According to HSE06, a Cs substitutional on Ba in BaAg3In4 (P4/mmm) (1 in 4) has a ΔE_sub of 1.84 eV. According to MS-B86bl, Cd substituting for Sn (next to 2 Ag, 1 Au and 3 Pd) in Pd3Au2AgSn6 (C2/m) (1 in 18) (remark: doubtful: it includes the strain energy of another functional's geometry) has a ΔE_sub of 0.43 eV. According to HSE06, an Ag substitutional on Au (7-fold site) in YScAu2Ge2 (P3m1) (1 in 8) (remark: doubtful: it includes the strain energy of another functional's geometry) has a ΔE_sub of 0.78 eV. According to PBEsol, a Zr substitutional on Hf (next to 4 C and 1 N) in Hf8C4N3 (C2/m) (1 in 16) has a ΔE_sub of 0.08 eV. At the SG4 level, an In substitutional on Cu in delafossite YCuO2 (R-3m) (1 in 13) shows a ΔE_sub of 0.37 eV. At the MACE-MPA-0 (machine-learned potential) level, a Co substitutional on Si in SnSiGe2 (Amm2) (1 in 8) shows a ΔE_sub of 0.98 eV. According to rVV10, Pb substituting for Cu in CuH6N2Br (C2/c) (1 in 4) has a ΔE_sub of 0.86 eV. At the PBEsol level, an Al substitutional on Mg in MgGa2Se2Te2 (P1) (1 in 5) (remark: doubtful) shows a ΔE_sub of 1.62 eV. According to r2SCAN, Mn substituting for Ni (next to 6 Fe and 6 Ni) in Fe2Ni7 (P-31m) (1 in 21) has a ΔE_sub of 0.23 eV. At the MACE-MPA-0 (machine-learned potential) level, a S substitutional on O (3-fold site) in antarcticite (CaH12O6Cl2) (1 in 12) shows a ΔE_sub of 3.64 eV. At the PBEsol level, a C substitutional on N (next to 6 Nb) in Nb3MoN4 (P-6m2) (1 in 16) shows a ΔE_sub of 1.17 eV. According to HSE06, Li substituting for Si in Co2FeSi (Fm-3m) (1 in 8) has a ΔE_sub of 2.10 eV. At the PET-OMat-S (machine-learned potential) level, a Pd substitutional on Ag (site 3 of 3) in Ag3Cu3Al (R3m) (1 in 12) shows a ΔE_sub of -0.53 eV. According to PET-OMAD-S (machine-learned potential), an In substitutional on Zn (next to 1 Se and 3 Te) in Zn2SeTe (P3m1) (1 in 18) has a ΔE_sub of 0.65 eV. According to r2SCAN, Sb substituting for Sn in Ru4Zn2SnGe (P4/mmm) (1 in 4) has a ΔE_sub of -0.26 eV. According to rev-vdW-DF2, an Ag substitutional on Ir in Ir2ZnAl (P4/mmm) (1 in 16) (remark: doubtful: it includes the strain energy of another functional's geometry) has a ΔE_sub of 0.98 eV.